Calculated properties

A Mg atom (in HMgO; bonded to O, and to 3 O of the surface) of the adsorbed product of the step O-Mg(C5H5)* + H2O → O-Mg(OH)* + CpH (earlier: MgCp2 binds at O-H and loses Cp as CpH) on hydroxyl-covered MgO(111) bearing 13.1 bridge-bonded OH per nm² (surface concentration Γ = 1.09 nm⁻²) was studied in r²SCAN on r²SCAN+rVV10 geometries (remark: the product may have lower forms), where its ground-state q_Bader(Mg) equals 1.65 e, its q_Bader(Mg) with the core hole (hole charge included) equals 2.26 e and its Bader electrons gained by the adsorbate upon core-hole creation (overestimates the charge transfer) equals 0.27.